Simulation summary

crystal  symmetry  system  theory  remark  defect formation energy [eV]
rhombohedral zirconium tantalum sulfide Zr3TaS8  R-3m  neutral S vacancy (V_S) (next to 1 Ta and 2 Zr), supercell size: 24 atoms, reference: pure elements  r²SCAN+D3(BJ)  -  4.09
SrO4Cl2  -  neutral O vacancy (V_O) in a sheet, supercell size: 28 atoms, reference: pure elements  SCAN  doubtful: it includes the strain energy of another functional's geometry  0.36